Simulation summary

r2SCAN+rVV10 gives a chemically disordered alloy of Al0.062Sc1.938Te3 (space group #70) a mixing energy per atom (ΔE_mix) of 4.8 meV atom⁻¹, an interaction parameter Ω of 0.396 eV per shared site, a ρ of 5.28 g/cm3 and a (V − V_Vegard)/V_Vegard of 0.0 %. r²SCAN gives a chemically disordered alloy of Ag0.746Cu0.254 (space group #225) a mixing energy per atom (ΔE_mix) of 82.4 meV atom⁻¹, an interaction parameter Ω of 0.435 eV per shared site, a ρ of 10.1 g/cm3 and a (V − V_Vegard)/V_Vegard of 1.5 %. r²SCAN predicts that a chemically disordered alloy of Ca3Ge0.619Sn0.381O (space group #221) has a mixing energy per atom (ΔE_mix) of 2.7 meV atom⁻¹, an interaction parameter Ω of 0.058 eV per shared site, a ρ of 3.51 g/cm3 and a (V − V_Vegard)/V_Vegard of 0.0 %. r²SCAN predicts that a chemically disordered alloy of Rh0.25Ir0.75O2 (space group #136) has a mixing energy per atom (ΔE_mix) of -13.4 meV atom⁻¹, an interaction parameter Ω of -0.214 eV per shared site, a net spin magnetic moment per atom of 0.00 μB per atom, a ρ of 10.59 g/cm3 and a (V − V_Vegard)/V_Vegard of 0.0 %.